Computed values

Compound & Space group & System & Method & Remark & Mobility of holes in the photodiode [cm²/(V s)] \\
\hline
α-aluminium oxide & R-3c & wavelength: 193, thickness: 2000, diameter: 80, bias: 5, gap: HSE06, bands: semilocal, hole mobility: 3 & a device simulation on DFT inputs & with an input set by hand & 3.0 \\
monoclinic Ca$_2$Ge$_3$O$_8$ & C2/m & wavelength: 193, thickness: 2000, diameter: 80, bias: 5, gap: HSE06, bands: semilocal, electron mobility: 50 & AMSET (on r2SCAN's bands) & with an input set by hand & 4.0 \\
α-Bi$_4$P$_6$Se$_{18}$ & - & wavelength: 630, thickness: 600, diameter: 10, bias: 0.5, gap: HSE06, bands: semilocal, electron mobility: 10 & AMSET (on r2SCAN's bands) & with an input set by hand & 3.3 \\
rhombohedral BiYSe$_3$ & R3m & wavelength: 850, thickness: 1500, diameter: 30, bias: 3, gap: HSE06, bands: hse06, hole mobility: 10, shift: 0.45 & a device simulation on DFT inputs & with an input set by hand & 10.0 \\